Calculated properties

(0001) Ti6Al4N3 surface in R-3m, No. 166 by r2SCAN → work function 4.0 eV
(012) Y4BiS2 surface in Cmcm, No. 63 by r2SCAN+rVV10 → work function 3.6 eV
TiV2Mn2 in I4/mmm, (107) surface by r2SCAN → work function 4.2 eV
(310) Ti2Ir3Ga surface in C2/m, No. 12 by PBEsol → work function 4.7 eV
Zr3W2C4 in P-3m1, (10-13) surface by r2SCAN → work function 3.7 eV
(20-1) Ag2Te2Se surface in R-3m, No. 166 by r2SCAN+rVV10 → work function 5.3 eV
(0001) ordered Na0.25Li0.75BC surface in P-3m1, No. 164 by r2SCAN+rVV10 → work function 3.1 eV
Ti4AlO2 in P63/mmc, (10-11) surface by r2SCAN → work function 3.7 eV
(0001) Rb2Sc6S9 surface in P-31m, No. 162 by r2SCAN → work function 1.3 eV
(01-18) LaCu3 surface in R-3m, No. 166 by r2SCAN+rVV10 → work function 3.2 eV
Hf2Te3 in P-4m2, (100) surface by rev-vdW-DF2 → work function 4.6 eV
(10-11) zirconium nitride surface in P6_3/mmc, No. 194 by r2SCAN → work function 3.1 eV; vs experiment: ZrN (Fm-3m): work function 3.9 eV
Ti2TcFe in P4/mmm, (311) surface by r2SCAN → work function 3.8 eV
(110) Zr2VAl3 surface in P4/mmm, No. 123 by r2SCAN → work function 3.9 eV
(0001) MgHf3N4 surface in P6_3/mmc, No. 194 by r2SCAN → work function 3.7 eV
(20-3) Lu2Sc3O7 surface in C2/m, No. 12 by PBEsol → work function 3.5 eV
(401) MnNi2 surface in C2/m, No. 12 by r2SCAN → work function 4.7 eV
LaIr2Ge2 in P4/nmm, (112) surface by r2SCAN → work function 3.9 eV
(110) FeNi2Zn surface in I4/mmm, No. 139 by r2SCAN → work function 4.2 eV
(203) NiPd3 surface in P4/nmm, No. 129 by r2SCAN → work function 4.8 eV
PdAg in R-3m, (0001) surface by r2SCAN → work function 4.5 eV
(310) Sr2Cu2Ga surface in Immm, No. 71 by r2SCAN → work function 3.0 eV
(010) La3InTe2 surface in Cmcm, No. 63 by r2SCAN+rVV10 → work function 2.5 eV
ThNiBN in P4/nmm, (001) surface by r2SCAN+rVV10 → work function 2.5 eV
(100) Au5Bi2Sb4 surface in C2/c, No. 15 by r2SCAN+D4 → work function 4.5 eV
(101) HfMoSi surface in Pnma, No. 62 by r2SCAN → work function 3.9 eV
(210) VMnP surface in Pnma, No. 62 by r2SCAN+rVV10 → work function 4.5 eV
(10-11) Ca2Pd6Si surface in R-3m, No. 166 by LDA → work function 4.6 eV
(011) Pd5Tl3 surface in Pmma, No. 51 by r2SCAN → work function 4.3 eV
(100) manganese(III) oxide surface in Pbcn, No. 60 by r2SCAN → work function 5.5 eV
Mn5As4 in P-43m, (100) surface by r2SCAN → work function 4.4 eV
(111) ScCo2Ge surface in Fm-3m, No. 225 by r2SCAN → work function 3.9 eV